With r2SCAN, we obtain for an O vacancy with 2 N in place of 2 O beside it near the interface of orthorhombic Hf0.5Zr0.5O2(100) on amorphous SiO2 (0.7 Å beyond interface 1, inside orthorhombic Hf0.5Zr0.5O2) (remark: one site in one model; involves a charge at which two N have bonded as N2 or its anion; the defect moves or rebonds away from this site; includes a wider rearrangement of the stack; the same calculation in HSE06 missed its lab check) a (+4/+3) charge transition level above the VBM of orthorhombic Hf0.5Zr0.5O2 of 1.62 eV and a (+3/0) charge transition level above the VBM of orthorhombic Hf0.5Zr0.5O2 of 2.49 eV.